DFT results

When orthorhombic In3SiSn4 (space group Cmmm, orthorhombic) is calculated with AM05 (remark: doubtful: the k-mesh, or the interpolation on it, may be too coarse), the density of states within about 0.2 eV of the Fermi level is 0.429 states/eV per atom.

We ran DFT (r2SCAN) on orthorhombic Cu2Au3Sn (space group Cmmm, orthorhombic) and found that its density of states within about 0.2 eV of the Fermi level is 0.280 states/eV per atom.

When PtNiCu3Al5 (space group P4mm) is calculated with DFT-PBEsol, the density of states within about 0.2 eV of the Fermi level is 0.228 states/eV per atom.

We ran HSE03 on rhombohedral Ni2Cu4Al (space group R3m, rhombohedral) (-0.8% biaxial strain in the (0001) plane) and found that its density of states within about 0.2 eV of the Fermi level is 0.297 states/eV per atom and its largest spin moment on one atom is 1.077 μB.

When Ti2Ta5 (space group R-3m) (+2% uniaxial strain along [11-20], other dimensions held) is calculated with DFT-PBEsol, the density of states within about 0.2 eV of the Fermi level is 1.677 states/eV per atom, the energy relative to the unstrained cell is 5.115 meV/atom and the uniaxial stress, positive in tension is 4.750 GPa.

We ran HSE12s+SOC on CaIn (space group Pm-3m) and found that its density of states within about 0.2 eV of the Fermi level is 0.382 states/eV per atom, its mean Fermi velocity is 10.87 10⁵ m/s, its shear modulus (Hill average) is 23.02 GPa, its Young's modulus (Hill average) is 56.55 GPa, its elastic constant C11 is 49.03 GPa and its elastic constant C12 is 27.55 GPa.

When PtPd2Tl (space group P4/mmm) (+1.6% biaxial strain in the (001) plane) is calculated with DFT-PBEsol, the density of states within about 0.2 eV of the Fermi level is 0.808 states/eV per atom, the mean Fermi velocity is 3.473 10⁵ m/s, the energy relative to the unstrained cell is 2.240 meV/atom and the mean in-plane stress, positive in tension is 1.659 GPa.

When MnWN2 (space group P63/mmc) is calculated with DFT (LDA), the density of states within about 0.2 eV of the Fermi level is 0.453 states/eV per atom, the shear modulus (Hill average) is 209.4 GPa, the Young's modulus (Hill average) is 518.5 GPa, the elastic constant C11 is 649.0 GPa, the elastic constant C12 is 196.3 GPa and the elastic constant C13 is 156.0 GPa.